Computed values

1. B-for-Si substitution at plane 3, site 1 (4-fold coordinated by Si) in a-Ti0.50Si0.50-on-Si contact sample 17: r2SCAN (our DFT code, unrelaxed) segregation energy relative to the bulk -0.646 eV, ΔΦBn 0.500 eV
2. a Σ19(116) grain boundary in Cu with C in hole 1 and C for its roomy atom: LDA (SIESTA, on a learned potential's structure, single-ζ, transmission mesh ang: 220) RA product 0.3865 fΩ m²
3. Σ5(310) grain boundary in Co (structure 2): LDA (SIESTA, on a learned potential's structure, single-ζ) RA product 0.6159 fΩ m²
4. C migration along the NH–Si⁴⁺–O path (NH replacing O) at the Si(001)/SiO2 interface (model A, around site 25, Si–O–Si angles of 148° and 114°): HSE06 (VASP, on a learned potential's structure) final-state energy relative to the initial state of the hop 2.05 eV, migration barrier Em 4.55 eV
5. Si³⁺–O–Si⁴⁺ jump of As across site 7 (∠Si–O–Si = 129°) in model E of a thick rough Si(001)/SiO2 interface at a strain of +4.0%: PET-MAD (a learned potential) defect formation energy E_form, taking the atom in crystalline silicon as the reference 2.94 eV, migration barrier Em 1.16 eV
6. O2 on 1/2 ML O/Rh(111): PET-MAD (a learned potential) O2 dissociation barrier 0.00 eV, O2 dissociative adsorption energy E_ads -3.18 eV
7. O2 on 3/4 ML O/Ru(0001): PET-MAD (a learned potential) O2 dissociation barrier 0.00 eV, O2 dissociative adsorption energy E_ads -4.52 eV
8. Ga-for-Si substitution at plane 4, site 4 (4-fold coordinated by Si) in a-Ti0.33Si0.67-on-Si contact sample 1: DFT (r2SCAN) extra volume due to the impurity atom 0.468 Å3, energy change remaining after removal of the dopant 8e-05 eV, abs(ΔV) remaining after removal of the dopant 0.23 Å3
9. Cu Σ5(100) twist GB containing a vacancy at the expanded site: DFT (r2SCAN) segregation energy normalised per defect -0.747 eV, EGB 1.04 J/m², excess free volume 0.452 angstrom, RA product 0.1868 fΩ m²
10. Σ11(332) grain boundary in Mo with a vacancy at the loose site in a 2-fold supercell: PET-MAD (a learned potential) segregation energy normalised per defect -0.271 eV, excess free volume 0.378 angstrom
11. P for Si in plane 2 (site 4, with 1 Ni, 2 Ge and 2 Si as neighbours) at a contact of amorphous Ni0.50(Si,Ge)0.50 on Si0.5Ge0.5, sample 4: HSE06 + SOC segregation energy relative to the bulk -1.23 eV, ΔΦBn -0.171 eV
12. O-segregated Σ13(510) tungsten grain boundary (interstitial position 1): PET-MAD (a learned potential) segregation energy normalised per defect -3.82 eV, excess free volume 0.416 angstrom
13. O/Re(1 ML)/Ag/Au(111): PET-MAD (a learned potential) energy of adsorption of oxygen at 1/4 ML surface coverage -6.27 eV, energy of adsorption of additional oxygen from 1/4 up to 1/2 monolayer coverage -4.66 eV, oxygen adsorption energy for the coverage step from 1/2 to 1 ML -3.74 eV, surface-normal vibrational wavenumber of O at 1/4 ML 355 cm^-1
14. oxygen on Ag(111) at +0.7% strain: RPA (GPAW) energy of adsorption of oxygen at 1/4 ML surface coverage -0.306 eV
15. oxygen on a monolayer of Ni on Co(0001) at +5% strain: PET-MAD (a learned potential) energy of adsorption of oxygen at 1/4 ML surface coverage -3.69 eV, energy of adsorption of additional oxygen from 1/4 up to 1/2 monolayer coverage -2.91 eV, oxygen adsorption energy for the coverage step from 1/2 to 1 ML -1.34 eV, surface-normal vibrational wavenumber of O at 1/4 ML 499 cm^-1
16. Si0.5Ge0.5 contacted by an amorphous Ti0.50(Si,Ge)0.50 film containing phosphorus on germanium site 6 (adjacent to 7 Ti, 1 Ge and 1 Si, sample 4): a tunnelling model on HSE06 + SOC log10(ρc [Ω·cm²]) -8.66
17. oxygen on the (111) face of nickel: BEEF-vdW (Quantum ESPRESSO) energy of adsorption of oxygen at 1/4 ML surface coverage -2.23 eV, energy of adsorption of additional oxygen from 1/4 up to 1/2 monolayer coverage -1.20 eV, change in surface work function upon adsorption of 1/4 ML 0.81 eV, surface-normal vibrational wavenumber of O at 1/4 ML 485 cm^-1
18. In substituting for Ge in plane 4 (site 3, 3 Ge and 1 Si neighbors) at the a-Ti0.50(Si,Ge)0.50/Si0.5Ge0.5 interface, sample 3: HSE06 + SOC segregation energy relative to the bulk -0.237 eV, ΔΦBn 0.398 eV
19. B diffusion via Si⁰–Sn–O (substitutional Sn on the Si²⁺ site) at the SiO2/Si(001) interface (model A, entry 32, d(Si–Si) = 2.36 Å, ∠Si–O–Si = 142°): HSE06 (CP2K, on relaxed structures, mesh: 1) defect formation energy E_form, taking the atom in crystalline silicon as the reference 2.18 eV, final-state energy relative to the initial state of the hop -0.381 eV
20. Mo Σ11(332) with C_i at GB site 3, C_Mo at the loose site and O_Mo at the tight site: r2SCAN (our DFT code, relaxing) segregation energy normalised per defect -0.735 eV, excess free volume 1.48 angstrom, RA product 1.682 fΩ m²
21. Σ17(530) grain boundary in Cu with substitutional S at the loose site: PET-MAD (a learned potential) segregation energy normalised per defect -0.461 eV, EGB 0.708 J/m², excess free volume 0.719 angstrom
22. O-decorated Ru (10-14) grain boundary (interstitial site 2 + loose substitutional site): DFT (r2SCAN) segregation energy normalised per defect -1.61 eV, EGB -0.0192 J/m², excess free volume 0.913 angstrom, RA product 0.9782 fΩ m²
23. Sb for Si in plane 1 (site 1, with 2 Pt and 2 Si as neighbours) at a contact of amorphous Pt0.50Si0.50 on Si, sample 2: r2SCAN (VASP, relaxed) segregation energy relative to the bulk -0.92 eV, ΔΦBn -0.151 eV, extra volume due to the impurity atom 11.5 Å3
24. a Σ5(210) grain boundary in Rh with S in hole 1 and C in hole 2: DFT (r2SCAN) segregation energy normalised per defect -1.10 eV, EGB -0.715 J/m², excess free volume 1.82 angstrom
25. Cu Σ11(113) grain boundary with H at interstitial site 2 and B substituted at the loose site: PET-MAD (a learned potential) segregation energy normalised per defect -0.356 eV, EGB -0.732 J/m², excess free volume 0.759 angstrom
26. oxygen on +2%-strained Al_ML/Ir/Re(0001): r2SCAN (VASP) energy of adsorption of oxygen at 1/4 ML surface coverage -4.86 eV, energy of adsorption of additional oxygen from 1/4 up to 1/2 monolayer coverage -4.87 eV, oxygen adsorption energy for the coverage step from 1/2 to 1 ML -5.34 eV, surface-normal vibrational wavenumber of O at 1/4 ML 477 cm^-1
27. O/Tc(1 ML)/Ru(0001): r2SCAN (VASP, four layers) energy of adsorption of oxygen at 1/4 ML surface coverage -3.84 eV, energy of adsorption of additional oxygen from 1/4 up to 1/2 monolayer coverage -3.48 eV, oxygen adsorption energy for the coverage step from 1/2 to 1 ML -3.08 eV, change in surface work function upon adsorption of 1/4 ML 0.15 eV, surface-normal vibrational wavenumber of O at 1/4 ML 534 cm^-1
28. a Σ27(115) grain boundary in Ir: LDA (SIESTA, unrelaxed, basis: double-ζ polarised) RA product 0.5779 fΩ m²
29. oxygen on -3%-strained Ir_ML/Os/Ru(0001): BEEF-vdW (Quantum ESPRESSO) energy of adsorption of oxygen at 1/4 ML surface coverage -1.18 eV, energy of adsorption of additional oxygen from 1/4 up to 1/2 monolayer coverage -0.663 eV, oxygen adsorption energy for the coverage step from 1/2 to 1 ML 0.478 eV, surface-normal vibrational wavenumber of O at 1/4 ML 483 cm^-1
30. P-doped Rh Σ27(115) grain boundary (interstitial site 1): PET-MAD (a learned potential) segregation energy normalised per defect -1.86 eV, EGB -0.33 J/m², excess free volume 0.692 angstrom
31. a Σ11(113) grain boundary in W with B in hole 1: r2SCAN (our DFT code, on a learned potential's structure) RA product 1.453 fΩ m²
32. the insertion of AlH into H3Si-OH: OrbMol (a learned potential, on PBE0 structures) E_bind of the complex 34.71 kJ/mol, activation barrier for insertion 38.47 kJ/mol, energy of reaction -152.79 kJ/mol